* tetragonal spinel LiZnNbO4 (space group P4322): r2SCAN energy above the convex hull 0.0 meV atom⁻¹, atomisation energy per atom 5.44 eV atom⁻¹, ρ 4.94 g/cm³
* ScCo2BC (space group Cmcm): r2SCAN n(Sc 3d) per atom summed over filled states 1.9, n(Co 3d) per atom summed over filled states 7.8, band center ε_3d − EF of occupied Co states -2.50 eV, n(B 2p) per atom summed over filled states 2.7, band center ε_2p − EF of occupied B states -3.77 eV, n(C 2p) per atom summed over filled states 3.3
* Sc12Co6Zn (space group Im-3): r2SCAN local magnetic moment on Sc -0.14 μB, local magnetic moment on Co 0.83 μB
* Sn4SbAsSe2 (space group P2/m), 121Sb Mössbauer spectrum: r2SCAN+rVV10 Sb isomer shift relative to InSb -0.31 mm/s, Sb quadrupole coupling constant 1.76 mm/s, Sb-site Vzz -4.02 ×10²¹ V/m², asymmetry parameter η of the Sb EFG tensor 0.84
* Ti4Ni3 (space group R-3): r2SCAN density of electronic states at εF 0.79 per eV per atom
* PdPt2B (space group Pnma): r2SCAN imaginary part of the dielectric constant due to interband transitions at 0.5 eV 88, imaginary part of the dielectric constant due to interband transitions at 0.75 eV 61, imaginary part of the dielectric constant due to interband transitions at 1 eV 45, imaginary part of the dielectric constant due to interband transitions at 1.25 eV 34, imaginary part of the dielectric constant due to interband transitions at 1.5 eV 24, imaginary part of the dielectric constant due to interband transitions at 2 eV 19
* MgTlSb (space group Pnma): r2SCAN+rVV10 shear elastic modulus 19.5 GPa, tensile modulus 49.8 GPa, transverse contraction ratio 0.28, ρ 6.87 g/cm³, bulk modulus (K) 37.2 GPa, A^U 0.52
* RbLiCoCl4 (space group P2_1/m): r2SCAN+U+rVV10 shifted to the HSE06 gap long-wavelength refractive index 1.67, ε_inf 2.79, index of refraction n for 589 nm light 1.69, long-wavelength birefringence 0.025, birefringence at 589 nm 0.026, Abbe coefficient 42
* Gd(SH)3 (space group P6_3/m): r2SCAN valence-band effective DOS at room temperature 1.7e+19 cm^-3, spacing between the uppermost valence band and the next one of like spin 0.73 eV, magnitude of the VBM offset between spin channels 0.01 eV
* FeTaO4 (space group C2/m): r2SCAN+U effective mass mn* for electrons 18° away from [101] 7.2 mₑ, me* along b 8.4 mₑ, effective mass mn* for electrons 17° away from [10−1] 15 mₑ
* C9H7FeO4 (space group P-1): r2SCAN+rVV10 density of states effective mass for electrons 10 mₑ, Nc at room temperature 8.3e+20 cm^-3, energy of the next conduction band above the lowest one 0.56 eV, hole effective mass mp* 19 mₑ, DOS effective mass m*_DOS (holes) 12 mₑ, valence-band effective DOS at room temperature 1e+21 cm^-3
* Ca3BiP (space group C2/c): r2SCAN shifted to the HSE06 gap+SOC refractive index n along [010] at λ = 589 nm 3.91, refractive index at 589 nm in a direction 35° from the a axis 3.95, RI at 589 nm (54° from the c axis) 4.17